First-principles data

copper on Ni sites in the NiAl(110) / Si-terminated 3C-SiC(111) coincidence interface, solute coverage 1 atom per 1.16 nm², 10:14 coincidence cell, 10.9° rotation, SiC strained 1.4% and -0.6% | r2SCAN (remark: not checked against measurements; an idealized interface, with no sites tried inside the SiC; includes a transfer of charge that parted faces wouldn't have) | surface segregation energy from a substitutional site in bulk NiAl to the SiC fracture surface (negative if favorable): 0.78 eV